Computed values

Crystal; Symmetry; Functional; Result
rhombohedral Ca₂Rh₃P; R-3m, #166; r2SCAN; "resistivity at 300 K of a square wire 8 nm wide in r2SCAN, with any correction for spin-orbit coupling 46.3 μΩ cm; Drude lifetime of the electrons at 300 K in r2SCAN, with any correction for spin-orbit coupling 7.8 fs; phonon-limited resistivity at 77 K by Ziman's formula in r2SCAN, with any correction for spin-orbit coupling 5.99 μΩ cm; plasma energy in r2SCAN, with any correction for spin-orbit coupling 4.14 eV; rise of the phonon-limited resistivity with temperature at 300 K 0.360 % per K; ratio of the highest to the lowest resistivity by direction in r2SCAN, with any correction for spin-orbit coupling 1.09"
rhombohedral Rh₂Sn₃S₃; R-3, #148; r2SCAN; bulk modulus 104 GPa